DFT results

Calculations on an O-site vacancy next to C incorporated on the Si sublattice in low quartz (silica) (charge +1, spin 1/2, about C1 symmetry, nucleus: O with 1 C at 1.28 Å and 1 Si at 1.71 Å, 4.05 Å from the atom with the most spin) with PBEsol on HSE06 geometries (remark: this charge is never the stable one) yield a Fermi contact hyperfine coupling a<sub>iso</sub> of ¹⁷O of -5.08 MHz, a uniaxial hyperfine constant b of the oxygen-17 nucleus (A∥ = a + 2b) of -0.52 MHz, a nuclear quadrupole coupling constant of ¹⁷O of -8.74 MHz and a Voronoi atomic spin population ρ of 0.010 electrons.